Calculated properties

[MACE-MPA-0 (machine-learned potential)] Y3Au2CuAl3 (P-62m): elastic constant C44 = 56.17 GPa, Poisson's ratio (Hill average) = 0.305, longitudinal speed of sound in a polycrystal = 4.273 km/s, transverse speed of sound in a polycrystal = 2.264 km/s, elastic Debye temperature = 274.4 K